{"compound": "HfZrAl₄", "space_group": "F4̄3m", "method": "DFT-PBEsol", "optical reflectivity at a wavelength of 589 nm [%]": 59.31, "index of refraction at 589 nm": 3.964, "extinction coefficient κ (λ = 589 nm)": 3.785, "index of refraction at 193 nm": 1.308, "extinction coefficient κ (λ = 193 nm)": 2.671}
{"compound": "Cu3AsS4", "space_group": "Pmm2", "method": "DFT-PBEsol", "remark": "doubtful: it relaxed to a cell whose proportions differ from the given one's by over 8%", "optical reflectivity at a wavelength of 589 nm [%]": 28.21, "index of refraction at 589 nm": 2.595, "extinction coefficient κ (λ = 589 nm)": 1.239, "index of refraction at 193 nm": 2.207, "extinction coefficient κ (λ = 193 nm)": 1.818, "observed": "Cu3AsS4 (enargite, Pmn21): refractive index = 3.089 (middle principal value)"}
{"compound": "Zr₂Ta₃Cr", "space_group": "R3̄m", "system": "+2.4% uniaxial strain along [1-100], other dimensions held", "method": "DFT (r2SCAN)", "optical reflectivity at a wavelength of 589 nm [%]": 58.52, "index of refraction at 589 nm": 3.769, "extinction coefficient κ (λ = 589 nm)": 3.688, "index of refraction at 193 nm": 1.469, "extinction coefficient κ (λ = 193 nm)": 2.591}
{"compound": "TiAu₃", "space_group": "Pmmn", "method": "r2SCAN+rVV10", "optical reflectivity at a wavelength of 589 nm [%]": 46.09, "index of refraction at 589 nm": 3.163, "extinction coefficient κ (λ = 589 nm)": 2.478, "index of refraction at 193 nm": 1.122, "extinction coefficient κ (λ = 193 nm)": 2.036}
{"compound": "Hf₂P₃", "space_group": "Cmcm", "method": "DFT (r2SCAN)", "optical reflectivity at a wavelength of 589 nm [%]": 45.31, "index of refraction at 589 nm": 3.050, "extinction coefficient κ (λ = 589 nm)": 2.430, "index of refraction at 193 nm": 1.912, "extinction coefficient κ (λ = 193 nm)": 2.362}
{"compound": "Ir₈Ni", "space_group": "I4/mmm", "system": "+2% biaxial strain in the (110) plane, other dimensions held", "method": "DFT (r2SCAN)", "optical reflectivity at a wavelength of 589 nm [%]": 76.04, "index of refraction at 589 nm": 2.830, "extinction coefficient κ (λ = 589 nm)": 5.708, "index of refraction at 193 nm": 0.884, "extinction coefficient κ (λ = 193 nm)": 1.895}
{"compound": "Y₄LuP₅", "space_group": "I4/m", "method": "LAK", "optical reflectivity at a wavelength of 589 nm [%]": 35.49, "index of refraction at 589 nm": 3.313, "extinction coefficient κ (λ = 589 nm)": 1.393, "index of refraction at 193 nm": 2.014, "extinction coefficient κ (λ = 193 nm)": 1.975}
{"compound": "L12 TiPt₃", "space_group": "Pm3̄m", "method": "LAK", "optical reflectivity at a wavelength of 589 nm [%]": 61.87, "index of refraction at 589 nm": 5.407, "extinction coefficient κ (λ = 589 nm)": 3.958, "index of refraction at 193 nm": 1.340, "extinction coefficient κ (λ = 193 nm)": 1.849}
{"compound": "A7 P", "space_group": "R3̄m", "system": "-2% biaxial strain in the (0001) plane", "method": "r2SCAN+D3(BJ)", "optical reflectivity at a wavelength of 589 nm [%]": 59.78, "index of refraction at 589 nm": 4.642, "extinction coefficient κ (λ = 589 nm)": 3.787, "index of refraction at 193 nm": 1.469, "extinction coefficient κ (λ = 193 nm)": 3.339, "observed": "unstrained P (yellow, I-43m): refractive index = 2.1442 (at 589 nm, 298 K)"}
{"compound": "Nb4HgAlC2", "space_group": "P-6m2", "method": "MN15-L", "optical reflectivity at a wavelength of 589 nm [%]": 45.79, "index of refraction at 589 nm": 3.424, "extinction coefficient κ (λ = 589 nm)": 2.386, "index of refraction at 193 nm": 1.986, "extinction coefficient κ (λ = 193 nm)": 2.301}
{"compound": "Ge₃Si₃C₄", "space_group": "Imm2", "system": "+2.25% shear strain between [010] and [100]", "method": "DFT (r2SCAN)", "optical reflectivity at a wavelength of 589 nm [%]": 18.79, "index of refraction at 589 nm": 2.465, "extinction coefficient κ (λ = 589 nm)": 0.367, "index of refraction at 193 nm": 2.913, "extinction coefficient κ (λ = 193 nm)": 2.647}
{"compound": "Pd6Cu2B", "space_group": "Fm-3m", "method": "DFT (LDA)", "optical reflectivity at a wavelength of 589 nm [%]": 64.00, "index of refraction at 589 nm": 2.155, "extinction coefficient κ (λ = 589 nm)": 3.741, "index of refraction at 193 nm": 1.574, "extinction coefficient κ (λ = 193 nm)": 1.575}
{"compound": "CoTi₃Cu₄", "space_group": "P4mm", "system": "+5.4% shear strain between [110] and [001]", "method": "EV93", "optical reflectivity at a wavelength of 589 nm [%]": 60.05, "index of refraction at 589 nm": 2.718, "extinction coefficient κ (λ = 589 nm)": 3.659, "index of refraction at 193 nm": 1.088, "extinction coefficient κ (λ = 193 nm)": 1.939}
{"compound": "Sc₃VO₆", "space_group": "R3", "method": "DFT-PBEsol", "optical reflectivity at a wavelength of 589 nm [%]": 17.43, "index of refraction at 589 nm": 2.294, "index of refraction at 193 nm": 2.256}
{"compound": "Pd2In3", "space_group": "P-3m1", "method": "DFT-PBEsol", "optical reflectivity at a wavelength of 589 nm [%]": 58.37, "index of refraction at 589 nm": 2.828, "extinction coefficient κ (λ = 589 nm)": 3.538, "index of refraction at 193 nm": 1.235, "extinction coefficient κ (λ = 193 nm)": 1.870}
{"compound": "Nb₆Cr₂Sn", "space_group": "Imm2", "system": "+1.5% biaxial strain in the (001) plane", "method": "DFT-PBEsol", "optical reflectivity at a wavelength of 589 nm [%]": 60.99, "index of refraction at 589 nm": 3.461, "extinction coefficient κ (λ = 589 nm)": 3.948, "index of refraction at 193 nm": 1.031, "extinction coefficient κ (λ = 193 nm)": 2.629}
{"compound": "stannite Cu₂HgSnS₄", "system": "at 4 GPa", "method": "DFT-PBEsol", "optical reflectivity at a wavelength of 589 nm [%]": 28.22, "index of refraction at 589 nm": 2.904, "extinction coefficient κ (λ = 589 nm)": 0.971, "index of refraction at 193 nm": 2.086, "extinction coefficient κ (λ = 193 nm)": 1.877}
{"compound": "stannite-type Cu₂HgSnSe₄", "system": "+1.2% biaxial strain in the (001) plane", "method": "vdW-DF2", "optical reflectivity at a wavelength of 589 nm [%]": 29.14, "index of refraction at 589 nm": 2.803, "extinction coefficient κ (λ = 589 nm)": 1.167, "index of refraction at 193 nm": 1.839, "extinction coefficient κ (λ = 193 nm)": 2.013}
{"compound": "Ga₄NP₃", "space_group": "P3m1", "method": "DFT-PBEsol", "optical reflectivity at a wavelength of 589 nm [%]": 30.98, "index of refraction at 589 nm": 3.495, "extinction coefficient κ (λ = 589 nm)": 0.223, "index of refraction at 193 nm": 1.530, "extinction coefficient κ (λ = 193 nm)": 2.795}
{"compound": "Mn₅Co", "space_group": "P6̄2m", "system": "+1.5% shear strain between [0001] and [11-20]", "method": "DFT-PBEsol", "optical reflectivity at a wavelength of 589 nm [%]": 72.59, "index of refraction at 589 nm": 4.936, "extinction coefficient κ (λ = 589 nm)": 6.067, "index of refraction at 193 nm": 0.903, "extinction coefficient κ (λ = 193 nm)": 2.058}
{"compound": "Sr₂TiPtO₆", "space_group": "Fm3̄m", "method": "DFT (r2SCAN)", "remark": "doubtful: two programs disagree under PBEsol", "optical reflectivity at a wavelength of 589 nm [%]": 22.47}
{"compound": "NbPt", "space_group": "P2/m", "system": "on the lattice of NbRh", "method": "DFT (r2SCAN)", "optical reflectivity at a wavelength of 589 nm [%]": 59.33, "index of refraction at 589 nm": 3.405, "extinction coefficient κ (λ = 589 nm)": 3.752, "index of refraction at 193 nm": 1.683, "extinction coefficient κ (λ = 193 nm)": 2.439}
{"compound": "Ni₂In", "space_group": "Cmcm", "system": "+3% uniaxial strain along [100], other dimensions held", "method": "DFT-PBEsol", "optical reflectivity at a wavelength of 589 nm [%]": 52.04, "index of refraction at 589 nm": 1.968, "extinction coefficient κ (λ = 589 nm)": 2.757, "index of refraction at 193 nm": 1.146, "extinction coefficient κ (λ = 193 nm)": 2.195}
{"compound": "CaPdMg₆", "space_group": "P4/mmm", "method": "DFT-PBEsol", "optical reflectivity at a wavelength of 589 nm [%]": 75.83, "index of refraction at 589 nm": 1.220, "extinction coefficient κ (λ = 589 nm)": 3.908, "index of refraction at 193 nm": 0.332, "extinction coefficient κ (λ = 193 nm)": 1.236}
{"compound": "Sn₂WMoSe₈", "space_group": "P3m1", "method": "rev-vdW-DF2", "optical reflectivity at a wavelength of 589 nm [%]": 46.20, "index of refraction at 589 nm": 3.931, "extinction coefficient κ (λ = 589 nm)": 2.216, "index of refraction at 193 nm": 1.200, "extinction coefficient κ (λ = 193 nm)": 2.284}
{"compound": "Pt₂Ni₃B₂", "space_group": "C2/m", "system": "at 1.5 GPa", "method": "DFT (r2SCAN)", "optical reflectivity at a wavelength of 589 nm [%]": 58.90, "index of refraction at 589 nm": 2.548, "extinction coefficient κ (λ = 589 nm)": 3.494, "index of refraction at 193 nm": 1.839, "extinction coefficient κ (λ = 193 nm)": 1.653}
{"compound": "MnNbS₄", "space_group": "P2/m", "method": "rev-vdW-DF2", "optical reflectivity at a wavelength of 589 nm [%]": 32.41, "index of refraction at 589 nm": 3.055, "extinction coefficient κ (λ = 589 nm)": 1.280, "index of refraction at 193 nm": 1.488, "extinction coefficient κ (λ = 193 nm)": 1.706}
{"compound": "K₂PdSe₂", "space_group": "Cmc2₁", "system": "on the lattice of K2PdS2", "method": "DFT-PBEsol", "remark": "doubtful", "optical reflectivity at a wavelength of 589 nm [%]": 33.84, "extinction coefficient κ (λ = 589 nm)": 0.975}
{"compound": "Cu2HgSnS2Se2", "space_group": "P1", "system": "at 2 GPa", "method": "DFT-PBEsol", "optical reflectivity at a wavelength of 589 nm [%]": 33.26, "index of refraction at 589 nm": 3.215, "extinction coefficient κ (λ = 589 nm)": 1.226, "index of refraction at 193 nm": 1.971, "extinction coefficient κ (λ = 193 nm)": 1.874}
{"compound": "TaCoNi₂", "space_group": "Amm2", "system": "+3% biaxial strain in the (001) plane", "method": "DFT (r2SCAN)", "optical reflectivity at a wavelength of 589 nm [%]": 60.41, "index of refraction at 193 nm": 1.179}
{"compound": "SrPbHf2O6", "space_group": "Imm2", "system": "-0.75% biaxial strain in the (100) plane", "method": "HSE06+BSE", "optical reflectivity at a wavelength of 589 nm [%]": 16.85, "index of refraction at 589 nm": 2.393}
{"compound": "Mn₃C", "space_group": "Pnma", "method": "DFT-PBEsol", "remark": "doubtful: two programs disagree under PBEsol", "optical reflectivity at a wavelength of 589 nm [%]": 66.30, "extinction coefficient κ (λ = 589 nm)": 4.712, "extinction coefficient κ (λ = 193 nm)": 2.563}